Computed values

harmonic transition-state theory on RPBE//rev-vdW-DF2 run on the reaction MoOCl4* → MoOCl3* + Cl* on Si-terminated tetragonal MoSi2(112) precovered with 7.3 H per nm², 1.24 nm² cell (remark: the layer rearranges into a higher form than its reference, and a lower one may exist; the saddle has no imaginary mode on a rigid slab; the surface itself rearranges; may be too fast, as any rise to the separated fragments isn't counted) finished: log₁₀ of the forward rate constant kf (s⁻¹) at 200 °C = 9.9, log₁₀ of the forward rate constant kf (s⁻¹) at 300 °C = 10.3, log₁₀ of the forward rate constant kf (s⁻¹) at 400 °C = 10.7
DFT-PBEsol run on Sc/Mo co-substituted rutile TiO2 (2 Sc and 1 Mo per 16 f.u., each replacing one Ti), clamped single-domain crystal at 0 K, lowest-energy atomic arrangement found, optimized at zero stress, space group Cm, referred to ideal rutile axes a ≤ b (remark: the same calculation in r2SCAN+rVV10 missed its lab check; the rutile cell can't hold a distortion that may lower it; functionals give different space groups; the cell is polar, so this may be a frozen ferroelectric's response; undoped rutile TiO2 comes out much too soft) finished: ΔD/(ε0 ΔE) along c between E = ±1 MV/cm = 326, ΔPc at 1 MV/cm = 28.77 μC/cm², charged energy density for a c-axis field of 1 MV/cm = 8.09 J/cm³